Computed values

Task: estimate the vdW-DF3-opt2 result for the (110) surface of InPd<sub>2</sub>Zr in P4/mmm (slab thickness = 9.6 Å).
Answer: electron work function 4.3 eV

Q: What does DFT-PBEsol give for a slab cut parallel to the (11-20) plane of LiPbYb (about 10 Å thick, with gold in place of the outermost lithium)?
A: The ⟨d<sub>NN</sub>⟩ is 2.863 Å, the out-of-plane distance between the outermost atoms is 7.843 Å and the nearest-neighbour distance from a substitution site to the rest of the slab is 2.840 Å.

Q: What does PET-OMat-S+D3(BJ) (machine-learned potential) give for an isolated sheet of Bi<sub>2</sub>S<sub>3</sub>Sb<sub>2</sub>Te<sub>3</sub> in Pm (1 layer thick)?
A: The formation energy per atom is -0.2 eV per atom.

Task: estimate the DFT-r2SCAN result for Li substituting for Al in ScAlO3 perovskite in Pnma (1 in 8).
Answer: substitutional energy 7.8 eV

Task: estimate the WC result for Sn substituting for Al in RuNiGaAl in Pmmm (25% Sn).
Answer: DOS near E<sub>F</sub> (about ±0.4 eV) 0.410 states/eV per atom

Q: What does DFT-PBEsol give for neutral H at an interstitial site (H<sub>i</sub>) in La<sub>6</sub>RhSn<sub>2</sub> in P31m (periodic cell with 27 atoms)?
A: The DOS near E<sub>F</sub> (about ±0.4 eV) is 1.135 states/eV per atom.

Q: What does r2SCAN+rVV10 give for an Ag atom occupying an Au lattice site (Ag<sub>Au</sub>) in Au<sub>2</sub>BaMg<sub>2</sub> in I4/mmm (site fraction 1/10)?
A: The DOS near E<sub>F</sub> (about ±0.4 eV) is 0.483 states/eV per atom.

Q: What does DFT-PBEsol give for CoGeNi<sub>6</sub> in Amm2 (dopants far apart)?
A: The DOS near E<sub>F</sub> (about ±0.4 eV) is 1.248 states/eV per atom, the spin polarization near the Fermi level is -47.58 %, the total spin magnetic moment of the cell is 7.677 μ_B, the largest on-site spin moment is 1.812 μ_B and the defect–defect interaction energy (negative if attractive) is 0.162 eV.

Task: estimate the PBEsol+DMFT result for neutral Sc on the Al site (Sc<sub>Al</sub>) in Al<sub>2</sub>FeSc in P4/mmm (periodic cell with 32 atoms).
Answer: long-time d-shell moment in the paramagnet (maximum over sites) 0.325 μ_B and largest equal-time local magnetic moment of any d shell 1.662 μ_B

Q: What does DFT-HSE06 give for the (100) surface of CoFe<sub>5</sub>Mn<sub>2</sub> in I4mm (slab thickness = 3.9 Å)?
A: The net magnetic moment μ is 3.1 μB/atom.

Task: estimate the MS-PBEl result for the (0001) surface of bismuth selenide in R-3c (slab thickness = 13.0 Å).
Answer: VBM depth below vacuum 4.8 eV

Q: What does optB88-vdW give for the (100) surface of In<sub>5</sub>Ir in I4/mcm (slab thickness = 3.5 Å) (remark: doubtful: it includes the strain energy of another functional's geometry)?
A: The surface energy per unit area is 0.8 J/m².

Task: estimate the MS0 result for a Sb atom occupying a Si lattice site (Sb<sub>Si</sub>) (site 1 of 3) in Ca<sub>2</sub>Pt<sub>3</sub>Si<sub>4</sub>Zn in C222 (site fraction 1/12).
Answer: DOS near E<sub>F</sub> (about ±0.4 eV) 0.377 states/eV per atom

Task: estimate the WC result for the (110) surface of IrGe2 in Fm-3m (16.7 Å film).
Answer: DOS near E<sub>F</sub> (about ±0.2 eV) 0.441 states/eV per atom

Task: estimate the DFT-HSE06 result for SrMgAuAg in R3m.
Answer: DOS near E<sub>F</sub> (about ±0.4 eV) 0.381 states/eV per atom

Task: estimate the r2SCAN+SOC result for the (110) surface of Y3ScAg2 in P4/mmm (10.1 Å film).
Answer: DOS near E<sub>F</sub> (about ±0.2 eV) 1.055 states/eV per atom